{"formula": "Li3CeBi2", "sg": "P-3m1", "xc": "HSEsol", "net moment [μB/atom]": 0.2}
{"formula": "ZrAuZn4", "sg": "P6/mmm", "case": "neutral Zn_{Zr}, 36 atoms per supercell, pure elements as reference", "xc": "HSE06 hybrid DFT", "remark": "doubtful: it includes the strain energy of another functional's geometry", "defect formation energy [eV]": 1.8}
{"formula": "Ru2CoAl3", "sg": "I4/mmm", "xc": "HSE06 hybrid DFT", "energy of formation [eV/atom]": -0.7}
{"formula": "ScTi4Ir5 (1 1 0)", "sg": "P4/mmm", "case": "slab thickness = 6.2 Å", "xc": "r2SCAN meta-GGA", "mean distance to the nearest neighbour [Å]": 2.624, "distance between the film's outermost nuclei [Å]": 4.577, "shortest distance between two atoms [Å]": 2.537}
{"formula": "NbCrTe5", "sg": "P21/m", "xc": "PET-OMat-S (machine-learned potential)", "lowest optical phonon at the zone centre (negative if imaginary) [cm⁻¹]": 27.63}
{"formula": "Ag2CuZn3", "sg": "Cmmm", "xc": "r2SCAN meta-GGA", "volume [Å³/atom]": 15}
{"formula": "Hf4CN (1 1 0)", "sg": "I41md", "case": "slab thickness = 8.0 Å", "xc": "optB88-vdW", "remark": "doubtful: it includes the strain energy of another functional's geometry", "surface energy [J/m2]": 2.7}
{"formula": "Ga2Al4N5As", "sg": "Cm", "case": "O_{N} (site 2 of 5), sublattice concentration 1/10", "xc": "r²SCAN+D3(BJ)", "substitution energy [eV]": -2.2}
{"formula": "ordered Zn0.3Cd0.1Hg0.6S0.4Te0.6", "sg": "Pm", "xc": "r2SCAN meta-GGA", "mean distance from Cd to its 4 nearest neighbours [Å]": 2.723, "mean distance from Zn to its 4 nearest neighbours [Å]": 2.529}
{"formula": "TiMnCoSn", "sg": "F-43m", "case": "Mo substituting for Mn, 1 in 8", "xc": "r2SCAN meta-GGA", "lattice constant a [Å]": 6.055, "change in volume per atom [%]": 1.601}
{"formula": "Y2CuS2Te2O14", "sg": "P-1", "xc": "optPBE-vdW", "largest spin moment on one atom [μB]": 0.612}
{"formula": "Mg5Y", "sg": "R32", "case": "neutral Mg vacancy (next to 10 Mg and 2 Y), 24-atom cell, Mg-rich", "xc": "PET-OMAD-S (machine-learned potential)", "defect formation energy [eV]": 1.0}
{"formula": "NiZnGeO4", "sg": "Cmcm", "xc": "TM", "remark": "not the ground state", "largest spin moment on one atom [μB]": 1.663}
{"formula": "La2GaTe", "sg": "R-3m", "case": "(11-20) surface, 4.3 Å film", "xc": "r2SCAN meta-GGA", "work function [eV]": 2.9}
{"formula": "Zr2PdGa (1 1 0)", "sg": "P4/mmm", "case": "slab thickness = 4.3 Å", "xc": "r2SCAN meta-GGA", "calculated band gap [eV]": 0.0}
{"formula": "Nb14WZn", "sg": "P4/mmm", "case": "neutral V_{Nb} (site 3 of 5), supercell size: 32 atoms", "xc": "r2SCAN meta-GGA", "mean outward shift of the defect site's first shell of neighbours [Å]": -0.134, "largest shift of a host atom [Å]": 0.146}